Computed values

Formula, Space group, System, Functional, Remark, Result
Ni6Rh2Pt, "C2/m, no. 12", -, r²SCAN with spin–orbit coupling, -, Rh orbital moment for magnetization along [0.72 0 1] 0.061 μB; Pt orbital moment for magnetization along [0.72 0 1] 0.120 μB; orbital magnetic moment of rhodium with spins along the b axis 0.064 μB; orbital magnetic moment of platinum with spins along the b axis 0.123 μB
Ga3VO7, "R3m, no. 160", -, r²SCAN, -, polaron mass for holes 5.9 m₀
Sr5Bi2OS, "P4/mmm, no. 123", -, HSE06 with spin–orbit coupling, -, σ_aa/τ at zero doping and T = 600 K 0.00072 ×10¹⁸ per Ω m s; σ_aa/τ at zero doping and T = 900 K 0.024 ×10¹⁸ per Ω m s; c-axis electrical conductivity per relaxation time σ/τ of the undoped material at 600 K 0.00020 ×10¹⁸ per Ω m s; c-axis electrical conductivity per relaxation time σ/τ of the undoped material at 900 K 0.0068 ×10¹⁸ per Ω m s
Sc4MgIr2Cu, "R-3m, no. 166", -, r²SCAN, -, magnitude of e²qQ/h at the Ir site 27.6 MHz; highest pure quadrupole resonance frequency of iridium 13.8 MHz
Rb3Ce3USe8, R-3m, -, r²SCAN+rVV10, -, Rb 4p electron count per atom (filled states) 6.0; centre of gravity of the occupied Rb 4p states with respect to the top of the valence band -11.61 eV; Ce 5d electron count per atom (filled states) 1.7; Ce 4f electron count per atom (filled states) 1.2; centre of gravity of the occupied Ce 4f states with respect to the top of the valence band -0.25 eV; U 6d electron count per atom (filled states) 2.3
VMoPt2, "P4/mmm, no. 123", -, r²SCAN with spin–orbit coupling, -, orbital moment of Mo for c-axis magnetisation -0.009 μB; orbital moment per Mo atom (M ∥ a) 0.012 μB
Ba4PtZn3, "Pmm2, no. 25", -, r²SCAN, -, V_zz at the Pt nucleus -17.3 ×10²¹ V/m²; electric field gradient asymmetry η at the platinum nucleus 0.78
a-Nb28.57O71.43, -, "Co dopant on a Nb site, arithmetic mean over sites", HSE, this method missed its lab check; a learned potential made the glass; only 2 of 6 sites gave a value, "vertical trap level above the valence band edge for q = -2 → -1 0.39 eV; -2 → -1 charge transition level below the conduction band bottom, atoms fixed in the relaxed structure of charge state -2 3.93 eV; vertical trap level above the valence band edge for q = -4 → -3 3.64 eV; -4 → -3 charge transition level below the conduction band bottom, atoms fixed in the relaxed structure of charge state -4 0.74 eV"
K2UO4, I4/mmm, "Co on U's site, in the growth that favours it most", r²SCAN with HSE06 band edges, -, defect formation energy at mid-gap 2.14 eV
Zr3CoIr2Ga2Al, "Amm2, no. 38", 193Ir Mössbauer resonance, r²SCAN, -, quadrupolar splitting for Ir 6.30 mm/s; V_zz at the Ir nucleus 40.7 ×10²¹ V/m²; electric field gradient asymmetry η at the iridium nucleus 0.16
In3AsSe3, "Cm, no. 8", -, r²SCAN+rVV10, -, rms vibrational amplitude of Se in the a direction at 298 K 0.127 Å; u_rms(Se) along b at 298 K 0.160 Å; rms thermal displacement of Se atoms parallel to c at 298 K 0.130 Å
BaTi5O11, P21/c, "interstitial Ba, in the growth that favours it most", r²SCAN with HSE06 band edges, -, defect formation energy at mid-gap 2.28 eV
ScCrRh2, "P4/mmm, no. 123", -, r²SCAN with spin–orbit coupling, -, orbital moment of Cr for c-axis magnetisation 0.009 μB; orbital moment per Cr atom (M ∥ a) 0.012 μB
Ba6GeP2, C2/m, -, HSE, -, theoretical band gap 0.49 eV
CaAg6F12, "P-1, no. 2", -, r²SCAN, -, energy above hull (E_hull) 42 meV per atom; cohesive energy E_c 3.29 eV atom⁻¹; mass density 5.30 g/cm3
Ca6ON2F3, C2/m, -, r²SCAN, -, magnetization M 0.00 Bohr magnetons per atom
KHg2MnCl8, "P-1, no. 2", -, r²SCAN+U+rVV10, -, magnitude of e²qQ/h at the Hg site 169 MHz; highest pure quadrupole resonance frequency of mercury 87.7 MHz; V_zz at the Mn nucleus -0.95 ×10²¹ V/m²; electric field gradient asymmetry η at the manganese nucleus 0.96; magnitude of e²qQ/h at the Mn site 7.59 MHz; highest pure quadrupole resonance frequency of manganese 2.02 MHz
ScPtGaSi, "C2/m, no. 12", -, r²SCAN, -, V_zz at the Pt nucleus 13.2 ×10²¹ V/m²; electric field gradient asymmetry η at the platinum nucleus 0.12
CrPd4CuGa2, "P4/mmm, no. 123", -, r²SCAN with spin–orbit coupling, -, anisotropy constant K 0.041 MJ/m³; magnetocrystalline energy 0.029 meV per magnetic atom
Cu4CoGe2S7, "C2, no. 5", -, r²SCAN, -, rms vibrational amplitude of Ge in the a direction at 298 K 0.083 Å; u_rms(Ge) along b at 298 K 0.084 Å; rms thermal displacement of Ge atoms parallel to c at 298 K 0.084 Å; rms vibrational amplitude of S in the a direction at 298 K 0.087 Å; u_rms(S) along b at 298 K 0.089 Å; rms thermal displacement of S atoms parallel to c at 298 K 0.090 Å
C6H18O8P2Zn, "C2/c, no. 15", holes, r²SCAN with spin–orbit coupling, -, maximum PF/τ at 300 K 31 ×10¹⁰ W/(m K² s); maximum PF/τ at 900 K 32 ×10¹⁰ W/(m K² s)
YPtGe2, "Immm, no. 71", holes, r²SCAN with spin–orbit coupling, "The undoped crystal's own electrons and holes change the coefficient by 10 μV/K or more up to 10²¹ per cm³ at 300 K, up to 10²¹ at 600 K and up to 10²¹ at 900 K, and the second set's often at heavier doping and lower temperature too. Those values hang on the overlap, and on giving electrons and holes the same relaxation time. HSE06 gives these bands no gap", maximum PF/τ at 900 K 2.3 ×10¹⁰ W/(m K² s)
Ti2Mn3Ge, P63/mmc, -, r²SCAN with spin–orbit coupling, -, orbital moment of Mn for c-axis magnetisation 0.010 μB; orbital moment per Ti atom (M ∥ a) -0.012 μB; orbital moment per Mn atom (M ∥ a) 0.009 μB
BaV2O6·H2O, "P212121, no. 19", r2SCAN-optimized structure, G₀W₀@r²SCAN, -, theoretical band gap 5.38 eV
Sc3Mg2Pt3, "P63/mcm, no. 193", -, r²SCAN, -, V_zz at the Pt nucleus 3.53 ×10²¹ V/m²; electric field gradient asymmetry η at the platinum nucleus 0.11
Cs6Au2ClF3, "C2/m, no. 12", -, r²SCAN+rVV10, -, V_zz at the Au nucleus 22.2 ×10²¹ V/m²; electric field gradient asymmetry η at the gold nucleus 0.22; magnitude of e²qQ/h at the Au site 294 MHz; highest pure quadrupole resonance frequency of gold 148 MHz
CoCr2Te4, "C2/m, no. 12", -, r²SCAN with spin–orbit coupling, -, Co orbital moment for magnetization along [0.55 0 1] 0.067 μB; Cr orbital moment for magnetization along [0.55 0 1] 0.021 μB; Co orbital moment for magnetization along [−0.39 0 1] 0.071 μB; Cr orbital moment for magnetization along [−0.39 0 1] 0.020 μB
Heusler LiAg2In, -, -, HSE06 with spin–orbit coupling, -, relaxation-time-normalized electrical conductivity of the undoped crystal at 300 K 1500 ×10¹⁸ per Ω m s; relaxation-time-normalized electrical conductivity of the undoped crystal at 600 K 1500 ×10¹⁸ per Ω m s; relaxation-time-normalized electrical conductivity of the undoped crystal at 900 K 1500 ×10¹⁸ per Ω m s
TlInSe2(211) [I4/mcm]/Ga2O3(100) [C2/m] heterointerface, -, -, r²SCAN+rVV10 with HSE06 band edges, this method missed its lab check, conduction band discontinuity ΔE_c (positive if higher in the film) -0.01 eV
Sr3Co(CN)3, "P63/m, no. 176", at 300 kelvin, r²SCAN, -, median phonon mean free path for heat conduction 19 nm
Zr4TiZn3, "P4/mmm, no. 123", -, r²SCAN, -, Néel temperature 486 K; mean-field ordering temperature 804 K; Weiss temperature -649 K; magnon bandwidth W 209 meV; maximum spin-wave velocity 76 km/s
orthorhombic copper(II) sulphide, "Cmcm, no. 63", -, HSE06 with spin–orbit coupling, -, "c-axis Seebeck coefficient α_c (undoped, T = 600 K) 7 uV/K; c-axis Seebeck coefficient α_c (undoped, T = 900 K) 13 uV/K"